| crystal | symmetry | functional | conduction-band effective mass [m₀] |
|---|---|---|---|
| Cs$_{2}$HgI$_{2}$F$_{2}$ | I4/mmm | r2SCAN+rVV10 | 0.46 |
| Pt(NH$_{3}$)$_{2}$(OH)Cl·H$_{2}$O | P2$_{1}$/c | r2SCAN+rVV10 | 3.70 |
| Tl2MgF4 | I4/mmm | DFT-r2SCAN | 0.45 |
| rubidium cadmium iridium chloride (RbCdIrCl$_{6}$) | P312 | r2SCAN+rVV10 | 5.50 |
| C$_{19}$H$_{16}$BrOP | P2$_{1}$ | r2SCAN+rVV10 | 8.60 |
| potassium strontium uranium oxide (K$_{2}$SrU$_{2}$O$_{7}$) | I4/mmm | r2SCAN+U | 4.60 |
| LiNi$_{6}$O$_{6}$F | I4/mmm | r2SCAN+U | 1.50 |
| Sr3ZnPtO6 | R-3c | DFT-r2SCAN | 8.30 |
| KNa2FeO3 | Pnma | r2SCAN+U | 0.79 |
| Ba$_{3}$Sc$_{2}$Ge$_{4}$O$_{14}$ | C2 | DFT-r2SCAN | 0.48 |
| FeSb$_{2}$O$_{4}$ | P4$_{2}$/m | r2SCAN+U | 1.90 |
| C$_{6}$H$_{6}$N$_{2}$O$_{2}$S | P2$_{1}$/c | r2SCAN+rVV10 | 14.00 |
| KHo(CO3)2 | C2/c | DFT-r2SCAN | 1.30 |
| GeNb3(PO4)6 | R3 | DFT-r2SCAN | 3.30 |
| potassium mercury telluride (K$_{2}$Hg$_{3}$Te$_{2}$) | C2/m | r2SCAN+rVV10 | 0.23 |
| YSbO$_{4}$ | P2$_{1}$/c | DFT-r2SCAN | 0.56 |
| CaMgAsBr | R-3m | r2SCAN+rVV10 | 0.45 |
| Sr3Al3NbSi2O14 | P321 | DFT-r2SCAN | 5.90 |
| C4H8N3O3P | P21 | r2SCAN+rVV10 | 1.80 |
| rubidium copper rhodium chloride (RbCuRhCl$_{6}$) | C2 | r2SCAN+rVV10 | 19.00 |
| BaAg$_{2}$GeSe$_{2}$S$_{2}$ | C2 | r2SCAN+rVV10 | 0.41 |
| gadolinium silver sulfide (GdAgS$_{2}$) | P4$_{1}$2$_{1}$2 | DFT-r2SCAN | 13.00 |
| strontium calcium oxide (Sr$_{2}$CaO$_{3}$) | Fddd | DFT-r2SCAN | 0.54 |
| sodium lead palladium oxide (NaPbPdO$_{4}$) | C2/c | DFT-r2SCAN | 0.86 |
| β-Li3PO4 | Pmn21 | DFT-r2SCAN | 0.63 |
| magnesium zinc telluride (MgZn$_{4}$Te$_{5}$) | P3m1 | r2SCAN+rVV10 | 0.15 |
| C$_{9}$H$_{16}$DyNaO$_{9}$ | P$\bar{1}$ | r2SCAN+rVV10 | 4.60 |
| SrAlSiH | P3m1 | DFT-r2SCAN | 0.35 |
| barium cerium manganese sulfide (Ba$_{2}$CeMnS$_{5}$) | Cmc2$_{1}$ | r2SCAN+rVV10 | 28.00 |
| Heusler Ru$_{2}$CrGe | - | DFT-r2SCAN | 2.20 |
| C9H9N5O | P-1 | r2SCAN+rVV10 | 3.70 |
| CuPd2F6 | C2/c | r2SCAN+rVV10 | 18.00 |